First-principles data

F-for-O substitution in amorphous Ga-Zn oxide with 1 Ga to every 2 Zn, at an O position whose bonds measured 1.86 and 1.88 Å to Ga and 1.96 Å to Zn before the defect was introduced by r2SCAN meta-GGA (remark: a learned potential made the glass; not checked against measurements; one site in one model) → Fermi level, counted upwards from the conduction band minimum, at which the ion takes two electrons and parts into a neutral O vacancy and a distant ion (charge +1) 0.44 eV
F_O in amorphous In-Ga-Zn-O (In:Ga:Zn = 5:1:3), site-averaged value by r2SCAN meta-GGA (remark: a learned potential made the glass; not checked against measurements; the sites that gave a value needn't be typical; some of the neutral vacancies are shallow in r2SCAN, and may ionise in a larger cell) → Fermi level, counted upwards from the conduction band minimum, at which the ion takes two electrons and parts into a neutral O vacancy and a distant ion (charge +1) 1.06 eV